Calculated properties

Crystal  System  Functional  Remark  Bulk-referenced ionization potential (average of the two surfaces) [eV]
unsupported 7-cation-layer Hf0.5Zr0.5O2 (101) slab cleaved from the centrosymmetric orthorhombic Pbcn phase  Miller indices referred to a 4.9 × 5.7 × 5.2 Å cell, alternating Hf and Zr planes, clean surface  one-shot HSE06 on r2SCAN+rVV10 orbitals and geometries  this method missed its lab check; the k-mesh can miss a band edge  7.82